formula & space group & case & theory & remark & Ba–Si stretching force constant for the 2 nearest Si atoms among the neighbors of Ba and of its initial site [eV/Å²] & longitudinal spring constant between barium and its 3rd nearest silicon atom among the neighbors of its relaxed and initial positions [eV/Å²] & Ba–Si bond-stretching force constant (4th closest Si atom among the neighbours of Ba and of its original site) [eV/Å²] \\
\hline
diamond cubic Si & Fd-3m & Ba on Si's site, charge +1, 1 unpaired electron, Ba relaxed off the site & DFT (r2SCAN) & rough, as an atom is too loosely held to be harmonic & 3.9 & 3.4 & 3.1 \\